Simulation summary

- LaMg₂PtGa [#107]: DFT-r2SCAN states at Fermi level with spin-orbit coupling 0.62 per eV per atom